DFT results

With r2SCAN meta-GGA, we obtain for Pt_Zr in a-ZrB2 (unweighted average over sites) (remark: not checked against measurements; a learned potential made the glass; some hops differ from the host atom's; some hops end in hardly any well; sites were chosen for an easy hop of the host's atom) a vacancy-hop activation energy relative to Zr self-diffusion (migration barrier difference minus binding energy) of -0.55 eV.